Calculated properties

tetragonal Pt1 Rh1 Si2 Sr1 in I-4m2, #119
functional: DFT-r2SCAN
field gradient Vzz (Pt): -3.68 ×10²¹ V/m²
field gradient's asymmetry (Pt): 0.00